Calculated properties

## L10 iron platinum
revTPSS results
remark: doubtful: it includes the strain energy of another functional's geometry
energy relative to the CsCl-type phase: -180.2 meV atom⁻¹

## L10 FeNi, relaxed from Cmmm
GGA-PBE results
remark: doubtful: it includes the strain energy of another functional's geometry
energy relative to the CsCl-type phase: -148.2 meV atom⁻¹

## TiZn (R-3m)
GGA-PBEsol results
remark: doubtful: it includes the strain energy of another functional's geometry
energy relative to the CsCl-type phase: 163.6 meV atom⁻¹

## B2 W0.5Mo0.5, initial structure: P4/mmm
revPBE results
energy relative to the CsCl-type phase: 2.41 meV atom⁻¹

## gallium bismuthide (GaBi) (P63/mmc, No. 194)
WC results
remark: doubtful: it includes the strain energy of another functional's geometry
energy relative to the CsCl-type phase: 5.46 meV atom⁻¹